Crystal; Space group; Case; Functional; Remark; Result
a-In–Ga–Zn–O with cation ratio In:Ga:Zn = 4:1:1; -; "O atom (bonded to 3 In; 3.14 Å from the defect) at an O vacancy holding two H (charge +2; as one H on metal and a hydroxyl; the missing O was bonded to 4 In; nearest metals In at 2.1 Å, In at 2.3 Å, In at 2.5 Å, In at 2.6 Å and Ga at 3.3 Å)"; r2SCAN; "not checked against measurements; a learned potential made the glass; without the cell's charged background, about 0.2 eV higher per unit of positive charge; with the core hole its sign may differ"; "initial-state O 1s core-level binding energy shift relative to the O average in the defect-free film 0.27 eV; O 1s binding energy shift without final-state effects, relative to the same atom in the absence of the defect 0.14 eV"
amorphous gallium zinc oxide with an atomic Ga:Zn ratio of 1:1; -; "Ga atom (bonded to 4 O; 3.60 Å from the defect) at interstitial H (charge +1; as a hydroxyl; nearest metals Ga at 2.4 Å, Zn at 2.4 Å, Ga at 3.0 Å, Zn at 3.1 Å and Zn at 3.5 Å)"; HSE06 on r2SCAN geometries; "such values missed their lab check; a learned potential made the glass"; C_Q(⁷¹Ga) -13.9 MHz
triclinic ordered GeSe0.75S0.25; P-1; scandium replacing germanium, ordered alloy, Wyckoff site 2i with 1 S and 2 Se neighbors at an average distance of 2.53 Å, chemical potentials of the pure elements; rev-vdW-DF2 with HSE06 band edges; not checked against measurements; "E_form (EF at midgap) -2.39 eV; equilibrium charge state for a mid-gap Fermi level 1 e"
Nb_Hf near the a-HfO2/a-SiO2 interface; -; 0.2 Å into the amorphous HfO2 from interface 2, at a site bonded to 7 O, Fermi level at the VBM of amorphous HfO2, against bcc Nb and hcp Hf; r2SCAN; "one site in one model; not converged with the cell's size; not checked against measurements"; "E_form(q = -1) 6.69 eV; E_form(q = -2) 10.48 eV"
a-In–Ga–Zn–O with cation ratio In:Ga:Zn = 3:1:2; -; metal with a share of the trapped electrons at an O vacancy (charge 0); LAK ΔSCF on r2SCAN geometries; "not checked against measurements; a learned potential made the glass; some sites may ionize in a larger cell; some sites include a lasting rearrangement of the glass"; "mean In 3d core-level binding-energy shift over 31 In sites (relative to the In mean in the defect-free film) -0.35 eV; minimum In 3d core-level binding-energy shift over 31 In sites (relative to the In mean in the defect-free film) -0.81 eV; maximum ΔEB(In 3d) over 31 In-occupied sites, referenced to the mean for In in the defect-free film 0.05 eV; intersite spread in the chemical shift of the In 3d photoelectron binding energy (1σ, restricted to the 31 sites where that atom is In) 0.22 eV; ΔEB(In 3d) relative to the In average in the defect-free film (mean of the 6 sites coordinated to 3 O) -0.39 eV; ΔEB(In 3d) relative to the In average in the defect-free film (mean of the 14 sites coordinated to 4 O) -0.37 eV"
amorphous In-Ga-Zn oxide (In:Ga:Zn = 3:1:1); -; "O atom (bonded to 2 In, 1 Ga and 1 Zn; 3.51 Å from the defect) at an O vacancy (charge 0; the missing O was bonded to 2 In and 2 Zn; nearest metals Zn at 1.5 Å, In at 1.9 Å, In at 2.3 Å, Zn at 2.3 Å and Zn at 3.5 Å)"; r2SCAN; "such values missed their lab check; a learned potential made the glass; it may ionize in a larger cell"; "C_Q(¹⁷O) -1.31 MHz; asymmetry ηQ of the quadrupole coupling tensor 0.50"
amorphous In-Ga-Zn oxide (In:Ga:Zn = 2:1:2); -; "Ga atom (bonded to 4 O; to 5 O without the defect; 2.10 Å from the defect) at an O vacancy (charge 0; the missing O was bonded to 2 In and 2 Ga; nearest metals In at 1.9 Å, Ga at 2.1 Å, Ga at 2.2 Å, In at 2.4 Å and Zn at 2.9 Å)"; HSE06 on r2SCAN geometries; "such values missed their lab check; a learned potential made the glass; it may ionize in a larger cell"; C_Q(⁷¹Ga) 31.7 MHz
baddeleyite (zirconium dioxide); -; rhodium replacing zirconium, charge +2, spin 3/2, about C1 symmetry, nucleus: Rh with 6 O at 1.83 to 2.13 Å, part of the defect and with the most spin; PBEsol on HSE06 geometries; a lower, rearranged state exists; site spin magnetisation (Voronoi-cell integration) 1.117 electrons
ZrCl4⁺ + AsH3 + 2e⁻ channel in electron ionization of gas-phase ZrCl4(AsH3); -; -; CCSD(T)//ωB97X-D3(BJ); not checked against measurements; thermodynamic threshold energy at 0 K 11.67 eV
ordered Hf0.5Zr0.5O2; Pc; defect pair of tungsten replacing hafnium and an oxygen vacancy, polar orthorhombic phase, Hf and Zr in alternate (001) planes, charge -1, spin 1/2, on the O site with 1 Hf and 2 Zr at a mean 2.11 Å, about C1 symmetry, nucleus: O with 1 Hf at 2.06 Å, 1 W at 2.06 Å and 1 Zr at 2.26 Å, 2.06 Å from the atom with the most spin; HSE06; "this charge is never the stable one; the ground state is unsure; the sign means little, as η is near 1"; "¹⁷O quadrupolar coupling constant CQ -3.09 MHz; asymmetry of the EFG tensor 0.91"
W; Im-3m; ordered alloy with Ti on 1 of 16 W sites, neutral W15Ti cell of symmetry Pm-3m, in tension along [100], other stresses relaxed; r2SCAN; -; "elastic strain energy per atom under a tensile strain of 15% 304.8 meV per atom; elastic strain energy per atom under a tensile strain of 16.4% 345.5 meV per atom; elastic strain energy per atom under a tensile strain of 17.5% 379.9 meV per atom; elastic strain energy per atom under a tensile strain of 18.8% 416.6 meV per atom; elastic strain energy per atom under a tensile strain of 20% 452.2 meV per atom"
CCHCHCC* → CCHCHC* + C* on Ir(100); -; -; rev-vdW-DF2; -; "dTS(C–C) of the breaking bond 1.87 Å; magnitude of the imaginary frequency at the transition state in the rigid-slab approximation 453 cm⁻¹; net Bader charge on the adsorbate in the activated complex -1.05 e; ΔE_ZPE‡ for the forward reaction -0.10 eV"
monoclinic hafnia; -; defect pair of calcium replacing hafnium and sulfur replacing oxygen, most favourable atomic arrangement for each defect charge; HSE06; not checked against measurements; "V_rel (q = 0) 16.0 Å³; formation energy sensitivity to equibiaxial tensile strain in the (001) plane for the defect with charge 0, ∂E_form/∂ε -333 meV/%; dE_f/dε (uniaxial stress ∥ [100], tensile ε > 0, q = 0) -211 meV/%"
orthorhombic PtSi (platinum silicide); Pnma; MnP prototype, b < a < c setting, pure shear stress on (101) along [010], other strains free to relax; PBEsol; in r2SCAN the structure is unstable, or nearly so, even before it's strained; "shear force per unit deformed area at 1.4% shear strain 1.00 GPa; shear force per unit deformed area at 3.5% shear strain 2.47 GPa; shear force per unit deformed area at 7% shear strain 4.67 GPa; shear force per unit deformed area at 10.5% shear strain 6.42 GPa; shear force per unit deformed area at 14% shear strain 7.53 GPa; shear force per unit deformed area at 15.8% shear strain 7.81 GPa"
bare (111)-oriented copper surface; -; "surface Cu atom (bonded to 9 Cu, and to Cu of the adsorbate; level with the adsorbate-free surface's top heavy atom; one of 3 alike) beside the adsorbed product of the step Cu(acac)2 → Cu(acac)* + acac*, coverage 1.14 × 10¹⁴ cm⁻²"; r2SCAN ΔSCF on r2SCAN+rVV10 geometries; "its lab check passed, but had no case like this; the product may have lower forms"; "Cu 2p3/2 BE (vs. EF, one-point calibration to experiment) 932.63 eV; Cu 2p3/2 binding energy shift relative to the substrate peak -0.17 eV; initial-state part of BE(Cu 2p3/2) − BE(substrate Cu 2p3/2) -0.24 eV; relaxation contribution to the Cu 2p3/2 chemical shift with respect to the substrate peak 0.07 eV"
gaseous LaCl2(OEt); -; name: dichloro(ethoxo)lanthanum; ωB97M-V without VV10//ωB97X-D3(BJ); not checked against measurements; static isotropic electronic polarizability α_iso 15.2 Å³